Simulation summary

| crystal | case | functional | remark | result |
|---|---|---|---|---|
| N2H4* → NH2NH* + H* on Mo(110) precovered with 10.7 O/nm² | 1.12 nm² cell | rev-vdW-DF2 | this method missed its lab check on clean surfaces' barriers; the layer rearranges into a lower form than its reference; the layer has a lower arrangement that the search missed; the barrier may be too high, as the path starts above the reactants' lowest state | E_a of the reverse step, with the products adsorbed apart as the reference 1.81 eV |
| RuO4(ads) → RuO3(ads) + O(ads) on Ru(0001) at a CO precoverage of 7.9 nm⁻² | 1.02 nm² cell | rev-vdW-DF2 | this method missed its lab check on clean surfaces' barriers; the top lies below the separated reactants or products | E_a of the reverse step, with the products adsorbed apart as the reference 1.05 eV; transition-state energy referenced to the vapour-phase reactant -3.63 eV |